{"formula": "CaMoO3(SeO3)", "sg": "P-1, triclinic", "xc": "DFT (r2SCAN)", "electron density of states mass [m_e]": 6.5, "effective density of conduction states at 300 K [per cm³]": 4.1e+20, "distance to the next conduction band [eV]": 0.01, "hole mass [m_e]": 7.5, "hole density of states mass [m_e]": 9.2, "effective density of valence states at 300 K [per cm³]": 7e+20}
{"formula": "lead zirconate (PbZrO3)", "sg": "Pba2, orthorhombic", "xc": "DFT (r2SCAN)", "elastic constant (C44) [GPa]": 49.5, "elastic constant (C55) [GPa]": 59.3, "elastic constant (C66) [GPa]": 76.1}
{"formula": "Hf3Fe4P4", "sg": "Immm", "xc": "DFT (r2SCAN)", "sizes of spin moments (with spin-orbit coupling, Fe) [μB]": 2.14, "net spin moment (with spin-orbit coupling) [μB per formula unit]": 7.91}
{"formula": "SrPbAc2O6", "sg": "R3", "xc": "DFT (r2SCAN)", "mean Bader charge (Sr) [e]": 1.57, "mean Bader charge (Pb) [e]": 2.07, "mean Bader charge (Ac) [e]": 2.26, "mean Bader charge (O) [e]": -1.36}
{"formula": "Sc2Ru2Ga", "sg": "Immm, orthorhombic", "xc": "DFT (r2SCAN)", "states at the Fermi level per eV per atom of its element (Sc 3d)": 0.37, "states at the Fermi level per eV per atom of its element (Ru 4d)": 0.69, "states at the Fermi level per eV per atom of its element (Ga 4s)": 0.037, "states at the Fermi level per eV per atom of its element (Ga 4p)": 0.30}
{"formula": "Fe5Rh6Zn", "sg": "Immm, orthorhombic", "xc": "DFT (r2SCAN)", "mean Bader basin volume (Fe) [Å³]": 10.2, "mean Bader basin volume (Rh) [Å³]": 16.5, "mean Bader basin volume (Zn) [Å³]": 10.7}
{"formula": "C4H12Br4PtS2", "sg": "P2_1/c, monoclinic", "xc": "r²SCAN+rVV10", "electron mass (at 3° from c) [m_e]": 1.3, "electron mass (at 3° from the normal to the bc plane) [m_e]": 2.7, "electron mass (along b) [m_e]": 4.0}
{"formula": "La2Pd3AlSi4", "sg": "P-4m2, tetragonal", "xc": "DFT (r2SCAN)", "absorption of a small sphere in water (400 to 700 nm) [μm²/μm³]": 16, "absorption of a small sphere in water (700 to 1350 nm) [μm²/μm³]": 7.2}